First-principles data

- LaY2Ni4Zn2 in C2/m: DFT (r2SCAN) density of states within about 0.2 eV of the Fermi energy 0.659 states/eV per atom
- ordered Ta₀.₅Nb₀.₅MnNi₂ in P4/mmm, tetragonal, +1% uniaxial strain parallel to [001]: TM density of states within about 0.2 eV of the Fermi energy 0.678 states/eV per atom, spin polarization ratio near the Fermi energy -42.13 %, maximum atom-resolved spin moment 2.489 μB